DFT results

formula & symmetry & functional & result \\
\hline
PbGe$_{3}$Te$_{4}$ & #221 & MACE-MPA-0 (machine-learned potential) & heat of formation -0.13 eV per atom \\
Ga$_{2}$Al$_{4}$P$_{3}$Sb$_{3}$ & #115 & DFT-PBEsol & mean atomic volume 24.3 Å³ per atom \\